Simulation summary

With HSE06 ΔSCF on r²SCAN+rVV10 geometries, we obtain for a C atom (bonded to H, N and C; one of 2 alike) of intact adsorbed pyridine on hydroxylated monoclinic HfO<sub>2</sub>(001) surface (7.6 bridging OH/nm²) (adsorption density 0.95 nm⁻²) (remark: its lab check passed, but had no case like this) a binding energy E<sub>b</sub> of the carbon 1s level with respect to the vacuum level of the surface without adsorbates (calibrated to one measured line) of 291.20 eV.

Calculations on a C atom (in C2H5Zn; bonded to 3 H and C) of the adsorbed product of the step ZnEt2 → ZnEt* + Et* on bare wurtzite ZnO(10-10) (coverage 0.75 per nm²) with HSE06 ΔSCF on r²SCAN+rVV10 geometries (remark: its lab check passed, but had no case like this; the product may have lower forms) yield a binding energy E<sub>b</sub> of the carbon 1s level with respect to the vacuum level of the surface without adsorbates (calibrated to one measured line) of 290.08 eV.

With r²SCAN ΔSCF on r²SCAN+rVV10 geometries, we obtain for a C atom (in C4H10O3P; bonded to 3 H and C) of reacted BuPO3H2 (split into C4H10O3P (on Mo) and H (on O)) on Mo(110), with half a layer of O in threefold hollows (2×1) (coverage 0.55 per nm²) (remark: its lab check passed, but had no case like this; other products may be lower; the hole is probably overscreened in this small cell) a binding energy of the C 1s photoemission line (zero at the Fermi level, calibrated using one measured line) of 284.99 eV.

With PBEsol ΔSCF on r²SCAN+rVV10 geometries, we obtain for a C atom (in a molecule with no bond to the surface; bonded to H, 2 C and Mo; one of 12 alike) of intact adsorbed Mo(C6H6)2 on OH-terminated amorphous Al<sub>2</sub>O<sub>3</sub> (7.2 OH nm⁻²) (adsorption density 0.90 nm⁻²) (remark: its lab check passed, but had no case like this; one small patch, and a learned potential made the glass; the surface is metastable, as it has a lower form) a binding energy E<sub>b</sub> of the carbon 1s level with respect to the vacuum level of the surface without adsorbates (calibrated to one measured line) of 289.33 eV.

Calculations on a C atom (in C4H10AlO; bonded to H, O and 2 C) of the adsorbed product of the step O-H* + AlMe2(OiPr) → O-AlMe(OiPr)* + CH4 on OH-terminated amorphous SiO<sub>2</sub> (4.1 OH nm⁻²) (adsorption density 0.69 nm⁻²) with HSE06 ΔSCF on r²SCAN+rVV10 geometries (remark: its lab check passed, but had no case like this; one small patch, and a learned potential made the glass; the surface is metastable, as it has a lower form; the product may have lower forms) yield a binding energy E<sub>b</sub> of the carbon 1s level with respect to the vacuum level of the surface without adsorbates (calibrated to one measured line) of 291.99 eV.

With RPBE ΔSCF on r²SCAN+rVV10 geometries, we obtain for a C atom (bonded to H and 2 C, and to Ta of the surface; C-C 1.45 to 1.46 Å, C-surface Ta 2.36 Å; one of 2 alike) of intact adsorbed CoCp2 on clean c-TaN(100) with a distorted structure (adsorption density 0.65 nm⁻²) (remark: its lab check passed, but had no case like this; the thin slab distorts; the surface is metastable, as it has a lower form; partly dissociated, with a bond stretched by over 18%; the slab is probably too thin, so it may be 0.4 eV off) a binding energy of the C 1s photoemission line (zero at the Fermi level, calibrated using one measured line) of 284.06 eV.

Calculations on a C atom (bonded to 3 H and Al; one of 2 alike) of intact adsorbed AlMe2(OiPr) on bare MgO(100) (coverage 0.71 per nm²) with PBEsol ΔSCF on r²SCAN+rVV10 geometries (remark: its lab check passed, but had no case like this) yield a binding energy E<sub>b</sub> of the carbon 1s level with respect to the vacuum level of the surface without adsorbates (calibrated to one measured line) of 288.04 eV.

With PBEsol ΔSCF on r²SCAN+rVV10 geometries, we obtain for a C atom (bonded to 2 H and 2 C; one of 2 alike) of intact adsorbed butanal on hydroxylated monoclinic ZrO<sub>2</sub>(-111) surface (4.5 bridging OH/nm²) (adsorption density 0.75 nm⁻²) (remark: its lab check passed, but had no case like this; a bond of the surface opens) a binding energy E<sub>b</sub> of the carbon 1s level with respect to the vacuum level of the surface without adsorbates (calibrated to one measured line) of 289.71 eV.